Computed values

ordered Sn$_{0.1}$Si$_{0.9}$ (space group #82), neutral Si$_\text{i}$, 30-atom host supercell / rVV10 / maximum atom-resolved spin moment 0.000 μ_B
Mn$_{2}$Ta$_{2}$O$_{7}$ (space group #12) / DFT-HSE06 (remark: not the ground state) / maximum atom-resolved spin moment 4.390 μ_B
Li$_{2}$TlMnBr$_{6}$(100) slab (space group #2), 5.2 Å thick / DFT-PBEsol / maximum atom-resolved spin moment 3.677 μ_B
CrSCl (space group P3m1), sheet, 1 layer / HLE17 / maximum atom-resolved spin moment 3.423 μ_B
Mo2STe3 (space group P-6m2), neutral S-on-Mo antisite (site 2 of 3), 36-atom cell / DFT (LDA) / maximum atom-resolved spin moment 0.000 μ_B
CrAu$_{12}$In$_{3}$ (space group #123), neutral V$_\text{In}$ (site 1 of 2), 32-atom host supercell / DFT-HSE06 / maximum atom-resolved spin moment 4.153 μ_B
CeCuOTe (space group P4/nmm), (100) surface, 8.1 Å film / HSEsol / maximum atom-resolved spin moment 0.924 μ_B
MnSn$_{4}$ (space group #69), neutral O$_\text{i}$, 30-atom host supercell / DFT-HSE06 (remark: doubtful: the result may have an error that comes from the set-up or the analysis) / maximum atom-resolved spin moment 3.854 μ_B
Fe (space group Fm-3m), (001) surface, 3.4 Å film / vdW-DF-C09 (remark: doubtful) / maximum atom-resolved spin moment 2.701 μ_B
TaCrN(10-10) slab (space group #157), 4.4 Å thick / HISS / maximum atom-resolved spin moment 2.936 μ_B
rhombohedral La$_{2}$MnNiO$_{6}$ (space group #148) / PBEsol+SOC / maximum atom-resolved spin moment 2.847 μ_B / magnitude of the largest atomic orbital magnetic moment 0.131 μ_B; vs measured: La2MnNiO6 (double perovskite): ordered moment = 3 μB (ceramic, for Mn, neutron diffraction)
CsVI3 (space group P63/mmc), (10-10) surface, 6.9 Å film / HSE12 (remark: not the ground state) / maximum atom-resolved spin moment 2.821 μ_B
VPt$_{2}$Se$_{4}$Te$_{2}$ (space group #12) / HSE12 / maximum atom-resolved spin moment 1.930 μ_B
M′-type SmTaO$_{4}$ / mTASK / maximum atom-resolved spin moment 4.916 μ_B
Ag$_{2}$CrO$_{2}$ (space group #164) / HISS / maximum atom-resolved spin moment 2.591 μ_B
MnSe2O5 (space group C2/c), (001) surface, 10.2 Å film / DFT-PBEsol / maximum atom-resolved spin moment 4.223 μ_B
CuCo$_{2}$As$_{2}$O$_{8}$ (space group #2) / r2SCAN+rVV10 / maximum atom-resolved spin moment 2.633 μ_B
CuRhF6 (space group P-31c) / AM05 / maximum atom-resolved spin moment 0.727 μ_B
Ac$_{2}$FeN$_{3}$ (space group #71) / r2SCAN+rVV10 / maximum atom-resolved spin moment 2.481 μ_B
SrCuF$_{4}$ (space group #140), neutral V$_\text{F}$, 24-atom host supercell / DFT-r2SCAN / maximum atom-resolved spin moment 0.750 μ_B
Mn$_{2}$AlO$_{6}$(10-10) slab (space group #162), 16.3 Å thick / DFT-HSE06 / maximum atom-resolved spin moment 2.666 μ_B
ordered Ge$_{0.75}$Si$_{0.25}$ (space group #156), P$_\text{Si}$ (site 1 of 4), 1 of 12 replaced / DFT-HSE06 / maximum atom-resolved spin moment 0.044 μ_B
LiH$_{2}$AsOF$_{6}$ (space group #74), neutral V$_\text{Li}$, 44-atom host supercell / DD-RSH-CAM (remark: doubtful: differences from other cells or methods may come from unequal k-meshes, smearings or other settings) / maximum atom-resolved spin moment 0.451 μ_B
scheelite-type CaMoO4 (space group I41/a), Zr substituting for Ca, 1 in 4 / DFT-r2SCAN (remark: doubtful: the result may have an error that comes from the set-up or the analysis) / maximum atom-resolved spin moment 0.464 μ_B
AgSnCrSe3 (space group Cmcm), (110) surface, 10.8 Å film / DFT-HSE06 / maximum atom-resolved spin moment 3.170 μ_B
NiRhF6 (space group R-3) / OFR2 / maximum atom-resolved spin moment 1.732 μ_B
Mn$_{2}$FeTaO$_{6}$ (space group #146) / MS-B86bl / maximum atom-resolved spin moment 4.469 μ_B
Ti$_{3}$VO$_{8}$ (space group #21) / DFT-HSE06 / maximum atom-resolved spin moment 0.949 μ_B
Ba$_{3}$IrO$_{6}$(010) slab (space group #12), 9.0 Å thick / DFT-r2SCAN (remark: not the ground state) / maximum atom-resolved spin moment 1.342 μ_B
Sr2CuGe2O7 (space group P-421m), (100) surface, 8.3 Å film / SOGGA / maximum atom-resolved spin moment 0.513 μ_B
Ba2SrCaS4 (space group P2/m), As substituting for S (next to 3 Ba, 1 Ca and 2 Sr), 1 in 16 / DFT-r2SCAN (remark: doubtful) / maximum atom-resolved spin moment 0.590 μ_B
MnBiS$_{2}$Cl(010) slab (space group #62), 3.8 Å thick / DFT-HSE06 (remark: not the ground state) / maximum atom-resolved spin moment 4.483 μ_B